Na2PtSe2 [Cmc21], N on Se's site, site 4a at 0 0.05 0.26
functional: r2SCAN with HSE06 band edges
number of unpaired electrons in the +1 charge state: 0.00
number of unpaired electrons in the 0 charge state: 1
number of unpaired electrons in the -1 charge state: 0.00

Ta2V0.083Mg0.917O6 [P42/mnm], random alloy
functional: r2SCAN+U
volume per atom: 11.4 A^3/atom

orthorhombic Ti5Si2P2 (1 1 0) [Cmce], outermost layer a half layer of TiP, subsurface TiP and, on the other side, outermost layer a half layer of TiP, subsurface Si
functional: r2SCAN
averaged surface energy E_surf: 2.17 J m-2
azimuthally averaged mean surface stress (tensile > 0): 0.3 N/m

SrSc2F8 [C2/m], Sr on Sc's site, in the growth that favours it most
functional: r2SCAN with HSE06 band edges
remark: further charges may be stable
formation energy in the 0 charge state with the Fermi level at the valence band maximum: 1.65 eV
formation energy in the -1 charge state with the Fermi level at the valence band maximum: 3.85 eV

SrCu2Ga [R-3m], (10-14) surface, ending in Cu over SrGa
functional: r2SCAN
surface energy: 0.92 J m-2

monoclinic Y3BiO3 [C2/m], magnesium atom occupying an yttrium lattice site (Mg_{Y}), 4i, frac. coords. 0.13 0 0.9, growth conditions minimizing the defect's E_form
functional: r2SCAN with HSE06 band edges
remark: further charges may be stable
formation energy in the -1 charge state with the Fermi level at the valence band maximum: 0.49 eV

orthorhombic CaY2S4 [Pnma], zirconium atom occupying an yttrium lattice site (Zr_{Y}), 4c site (0.35, 0.25, 0.3)
functional: DD-RSH-CAM
remark: further charges may be stable
transition level ε(1+/0) measured from the VBM: 2.62 eV
transition level ε(1+/0) measured down from the CBM: 0.36 eV

monoclinic HfO2 [P21/c], C on O's site next to Y on Hf's site
functional: PBE0
E_bind for (C_{O}–Y_{Hf})^{3+} from C_{O}^{4+} + Y_{Hf}^{1-} (positive = bound): 1.08 eV
E_bind for (C_{O}–Y_{Hf})^{2+} from C_{O}^{3+} + Y_{Hf}^{1-} (positive = bound): 1.09 eV
E_bind for (C_{O}–Y_{Hf})^{0} from C_{O}^{1+} + Y_{Hf}^{1-} (positive = bound): 0.59 eV
E_bind for (C_{O}–Y_{Hf})^{2-} from C_{O}^{1-} + Y_{Hf}^{1-} (positive = bound): -0.23 eV
E_bind for (C_{O}–Y_{Hf})^{3-} from C_{O}^{2-} + Y_{Hf}^{1-} (positive = bound): -0.92 eV

CaY2ZrO6 [R3], La on Ca's site
functional: r2SCAN with HSE06 band edges
transition level ε(1+/0) measured from the VBM: 5.37 eV
transition level ε(1+/0) measured down from the CBM: 0.86 eV
transition level ε(2-/3-) measured from the VBM: 6.02 eV
transition level ε(2-/3-) measured down from the CBM: 0.21 eV

tetragonal TeSe (1 1 2) [I4/mmm], outermost layer TeSe, subsurface TeSe
functional: r2SCAN+rVV10
Δz of surface Se (positive away from the slab center): 0.02 Å
Δz of surface Te (positive away from the slab center): -0.24 Å

cubic Sc2O3 [Ia-3], F on O's site next to F on O's site
functional: HSE06
remark: shallow levels aren't counted
q_max (most positive stable charge): 2 e
lowest stable charge state q_min: -2 e

tetragonal Cd2TeSe [P-4m2], vanadium atom occupying a cadmium lattice site
functional: r2SCAN+rVV10 with HSE06 band edges
remark: further charges may be stable
ZPL position for hole capture by a center of charge 0: 0.91 eV
relaxation energy for hole capture in charge state 0: 0.29 eV
mean energy of the phonons coupled to hole capture by a centre of charge 0: 18 meV
lower-bound Huang-Rhys factor for capture of a hole by the defect with charge 0: 15.9
classical barrier for nonradiative hole capture in charge state 0: 0.34 eV
E_em (radiative h⁺ capture, initial charge 0): 0.63 eV